monolayer SnSe₂ stacked on monolayer WSi₂N₄
functional: r²SCAN+rVV10
remark: unreliable, as it has next to no gap
binding energy: 16.0 meV/Å²
spacing: 3.43 Å
interface dipole: 0.133 eV

monolayer MoSeS stacked on monolayer WTe₂
functional: r²SCAN+rVV10
binding energy: 17.6 meV/Å²
spacing: 3.64 Å
interface dipole: 0.140 eV

monolayer MoTeSe stacked on monolayer HfSSe
functional: r²SCAN+rVV10
binding energy: 15.7 meV/Å²
spacing: 3.48 Å
interface dipole: -0.0334 eV

monolayer WS₂ stacked on monolayer PtTe₂
functional: r²SCAN+rVV10
binding energy: 15.9 meV/Å²
spacing: 3.59 Å
interface dipole: 0.0310 eV

MoO3 on ZnPS3
functional: r²SCAN+rVV10
remark: unreliable, as it has next to no gap
binding energy: 9.45 meV/Å²
spacing: 3.04 Å
interface dipole: 0.365 eV

monolayer PtTe₂ stacked on monolayer PtSeTe
functional: r²SCAN+rVV10
binding energy: 14.3 meV/Å²
spacing: 3.77 Å
interface dipole: 0.0340 eV

monolayer PbBi₂Te₄ stacked on monolayer phosphorene
functional: r²SCAN+rVV10
binding energy: 16.5 meV/Å²
spacing: 3.49 Å
interface dipole: -0.0477 eV

monolayer HfS₂ stacked on monolayer WTe₂
functional: r²SCAN+rVV10
remark: unreliable, as it has next to no gap
binding energy: 15.9 meV/Å²
spacing: 3.58 Å
interface dipole: 0.194 eV

monolayer MoS₂ stacked on monolayer PtTeS
functional: r²SCAN+rVV10
binding energy: 16.4 meV/Å²
spacing: 3.29 Å
interface dipole: -0.104 eV

MgPSe3 on ZrSSe
functional: r²SCAN+rVV10
binding energy: 12.9 meV/Å²
spacing: 3.48 Å
interface dipole: -0.124 eV

monolayer SiH stacked on monolayer BiITe
functional: r²SCAN+rVV10
binding energy: 7.68 meV/Å²
spacing: 2.87 Å
interface dipole: -0.0257 eV